Calculated properties

Ba2NiFeO6 in R-3m, pair: Fe Ni / PET-OMATPES scaled to r2SCAN, in a cluster expansion on structures that the potential relaxed and DFT didn't (remark: or higher) / DFT-scaled temperature for complete loss of chemical long-range order from an MLIP cluster expansion (CE) 4000 K